| crystal | space group | system | theory | remark | result |
|---|---|---|---|---|---|
| EuHgPb | P6_3mc | (10-10) face, 8.6 Å thick film | r2SCAN meta-GGA | - | E_vac − E_F 4.19 eV |
| Mn2CoAl | P4mm | (110) face, 6.0 Å thick film | SevenNet-l3i5 (machine-learned potential) | - | surface energy γ 1.78 J/m² |
| IrNi3B2 | C2/m | - | HSE06 hybrid DFT | doubtful: it includes the strain energy of another functional's geometry | formation energy from the elements -0.18 eV/atom |
| Ta3MoAs4P4 | Cm | - | DFT (PBEsol) | - | density of states within about 0.4 eV of the Fermi energy 0.321 states/eV per atom |
| Rb2RhF6 | P-3m1 | (11-20) face, 8.8 Å thick film | r2SCAN+D3(BJ) | - | ionisation energy 6.31 eV |
| RuRh2Co | R-3m | (11-20) face, 5.3 Å thick film | r2SCAN meta-GGA | - | magnetic moment 0.91 μB/atom |
| ordered ZnS0.25Se0.75 | Cm | - | HSE06 hybrid DFT | - | computed electronic band gap 2.56 eV |
| CsIBr2 (cesium dibromoiodide) | R-3m | - | DFT (PBEsol) | - | softest optical mode frequency at q = 0 (negative if unstable) 34.89 cm-1 |